crystal & method & remark & result \\
\hline
P41212 SiO2(100) on Pnnm In4Se3(010) & r²SCAN+rVV10 with HSE06 band edges & - & VBO (SiO2 relative to In4Se3) -3.53 eV; CBO (SiO2 relative to In4Se3) 3.40 eV \\
GaAs(110)/ZnSiAs2(110) junction & r²SCAN+rVV10 & not checked against measurements & VBO (GaAs relative to ZnSiAs2) 0.09 eV; CBO (GaAs relative to ZnSiAs2) -0.31 eV \\
Mo3Pb/a-ZrO2 & r2SCAN & a learned potential made the glass; this method failed a lab check: effective work function on HfO₂ & metal gate effective work function 4.221 eV \\
Ag2SeO4(011)/ZnFe2O4(110) junction & r²SCAN+rVV10 with HSE06 band edges & - & VBO (Ag2SeO4 relative to ZnFe2O4) -0.55 eV; CBO (Ag2SeO4 relative to ZnFe2O4) -1.41 eV \\